Simulation summary

compound, functional, remark, adatom-surface atom exchange rate per path at 25 °C [s⁻¹], adatom-surface atom exchange rate per path at 100 °C [s⁻¹], adatom-surface atom exchange rate per path at 250 °C [s⁻¹], adatom-surface atom exchange rate per path at 400 °C [s⁻¹]
a single Mn adatom on Cu(110) under 3% of biaxial tension, transition-state theory on RPBE with r2SCAN+rVV10's prefactor, "not checked against measurements; the adatom is metastable, as it's lower once it enters or rearranges the surface; the prefactor is assumed, and may be tenfold off", 1.2e+09, 5.1e+09, 2.7e+10, 7e+10